compound & symmetry & theory & remark & energy of formation [eV/atom] \\
\hline
Ba2P (barium phosphide) & No. 58 & PET-OMat-S (machine-learned potential) & - & -0.80 \\
HfZn3 & P63/mmc & MS2 & doubtful: it includes the strain energy of another functional's geometry & -0.22 \\
W-V compound WV & No. 221 & DFT (LDA) & - & -0.10 \\
Bi4 C5 & No. 161 & DFT-r2SCAN & doubtful: it includes the strain energy of another functional's geometry & 1.49 \\
B2 N1 P1 & No. 31 & DFT-HSE06 & doubtful: it includes the strain energy of another functional's geometry & -0.37 \\
Ti2MoVN4 (titanium molybdenum vanadium nitride) & No. 156 & DFT (LDA) & doubtful: it includes the strain energy of another functional's geometry & -1.50 \\
ordered Hf0.25Zr0.75O2 & No. 10 & DFT-r2SCAN & - & -3.70 \\
Sr-Ni-Cu-Ga compound SrNiCuGa & No. 160 & PET-OMat-S (machine-learned potential) & - & -0.31 \\